According to PET-OMat-S (machine-learned potential), LaRh2As2(100) in P4/nmm, #129 (6.5 Å film) has a surface energy per unit area of 0.9 J m⁻².
According to DFT-r2SCAN, the (101) surface of SrCo2P2 in I4/mmm (10.6 Å film) (remark: doubtful: it includes the strain energy of another functional's geometry) has a surface energy per unit area of 1.3 J m⁻².
According to MEAM (force field), the (110) surface of L10 FePd in P4/mmm (11.5 Å film) has a surface energy per unit area of 2.1 J m⁻².
According to DFT (LDA), rutile VO2(100) in P42/mnm, #136 (9.1 Å film) has a surface energy per unit area of 1.2 J m⁻².
At the PET-OMat-S (machine-learned potential) level, the (001) surface of PdSbTe in P213 (6.6 Å film) shows a surface energy per unit area of 0.4 J m⁻².
At the PET-OMat-S (machine-learned potential) level, L12 MnPt3(111) in Pm-3m, #221 (4.4 Å film) shows a surface energy per unit area of 1.6 J m⁻².
At the DFT-PBE level, LiZnP(110) in F-43m, #216 (10.2 Å film) shows a surface energy per unit area of 0.6 J m⁻².
At the MACE-MPA-0 (machine-learned potential) level, orthorhombic perovskite SrRuO3(100) (11.0 Å film) shows a surface energy per unit area of 1.1 J m⁻².
According to DFT-r2SCAN, the (110) surface of LiBeIrCu in F-43m (3.9 Å film) (remark: doubtful: it includes the strain energy of another functional's geometry) has a surface energy per unit area of 1.3 J m⁻².
According to DFT-PBE, SnF2(001) in P41212, #92 (6.3 Å film) has a surface energy per unit area of 0.3 J m⁻².
According to DFT-PBE, the (001) surface of NbPS in Immm (12.0 Å film) has a surface energy per unit area of 1.1 J m⁻².
According to DFT (LDA), hcp Cu(0001) (4.1 Å film) (remark: doubtful: it includes the strain energy of another functional's geometry) has a surface energy per unit area of 2.0 J m⁻². When Cu (Fm-3m) is measured, the mean surface energy is 1.67 J/m² (near melting point).